amorphous HfSiO4, Co on Si's site, mean over sites, Fermi level at the valence band's top, against fcc Co and Si | r2SCAN (remark: the same calculation in HSE06 failed its lab check; a learned potential made the glass) | formation energy (charge +1): 6.68 eV | formation energy (charge 0): 6.96 eV | formation energy (charge -1): 8.51 eV | formation energy (charge -2): 10.79 eV | formation energy (charge -3): 15.22 eV